InSnI2Cl (space group Cm) / HSEsol / calculated smallest direct gap: 2.28 eV / calculated SOC-corrected band gap: 2.03 eV / theoretical density: 4.07 g/cm3 / energy above the lowest-energy combination of other phases: 72 meV atom⁻¹
Cs2BiInF6 (space group Fm-3m) / r2SCAN meta-GGA / calculated energy band gap: 2.4 eV
TlPaF6 (space group R-3m) / r2SCAN meta-GGA / high-frequency dielectric constant ε_∞ (r2SCAN): 2.29
(NS2Cl2)2(S2O6) (space group P-1) / r²SCAN+D4 / volume: 20 Å³ per atom
Li2CaSn (space group P6_3mc) / HSE06 hybrid DFT / ΔE_f: -0.5 eV per atom
YScPd (space group Pnma), species: O2 / r2SCAN meta-GGA / energy released on O2 uptake: 12.78 eV per molecule / O2 uptake by weight in the first reaction step: 5.7 %
FeCo3PtAl3 (space group R-3m) / r2SCAN meta-GGA / theoretical density: 8.59 g/cm3 / energy above the lowest-energy combination of other phases: 56 meV atom⁻¹ / atomization energy per atom: 4.96 eV per atom / density of states at the Fermi level: 0.19 per eV per atom
MoFeB (space group Pnma) / r2SCAN meta-GGA / K_0: 259 GPa
Ac4C2Br5 (space group Immm) / r²SCAN+rVV10 / volume: 30 Å³ per atom
CsCeTa2O7 (space group P4/mmm) / r2SCAN meta-GGA / K_0: 86 GPa
B2 ScCo / DFT (PBE) / theoretical density: 5.66 g/cm3 / energy above the lowest-energy combination of other phases: -53 meV atom⁻¹ / atomization energy per atom: 4.93 eV per atom / density of states at the Fermi level: 0.30 per eV per atom
ScHSe (space group P-6m2) / HSE06 hybrid DFT / calculated smallest direct gap: 1.47 eV
VWCl6 (space group P-31m) / r²SCAN+U+rVV10 / largest atom-resolved magnetic moment: 1.91 μ_B / magnetisation μ_0M: 0.00 T / energy of the lowest non-ferromagnetic order relative to the ferromagnetic state: -9 meV per magnetic atom
(S4N4)(SF2)4 (space group I-4) / r²SCAN+D4 / volume: 17 Å³ per atom
Ba2MnTiO6 (space group Fm-3m) / r²SCAN+U / largest atom-resolved magnetic moment: 2.64 μ_B / magnetisation μ_0M: 0.00 T / energy of the lowest non-ferromagnetic order relative to the ferromagnetic state: -14 meV per magnetic atom
Na4FeI6F (space group F-43m) / r²SCAN+U / largest atom-resolved magnetic moment: 3.94 μ_B / magnetisation μ_0M: 0.00 T / energy of the lowest non-ferromagnetic order relative to the ferromagnetic state: -10 meV per magnetic atom
ZnPtF6 (space group R-3) / HSE06 hybrid DFT / total magnetic moment per atom: 0.0 μB per atom
Rb3Mo2I9 (space group R3m) / r²SCAN+rVV10 / volume: 40 Å³ per atom
CuGaSiSe4 (space group I-4) / HSE06 with spin-orbit coupling / ΔE_g (smallest vertical gap minus band gap, HSE06 with SOC): 0.00 eV / E_g(HSE06) − E_g(HSE06+SOC): 0.09 eV
Sc3Ti2Ga4 (space group P6_3/mcm) / DFT (PBE) / ΔE_f: -0.5 eV per atom
LaIr2SnSi (space group P4/nmm) / DFT (PBE) / ΔE_f: -0.7 eV per atom
Na2SiN2 (space group I-42d) / HSE06 hybrid DFT / calculated smallest direct gap: 3.62 eV / theoretical density: 3.00 g/cm3 / energy above the lowest-energy combination of other phases: 106 meV atom⁻¹
KTaSiS5 (space group P-1) / r²SCAN+rVV10 / total magnetic moment per atom: 0.0 μB per atom
Cs3YF6 (space group Fm-3m) / HSE06 hybrid DFT / calculated smallest direct gap: 7.83 eV / theoretical density: 4.00 g/cm3 / energy above the lowest-energy combination of other phases: 33 meV atom⁻¹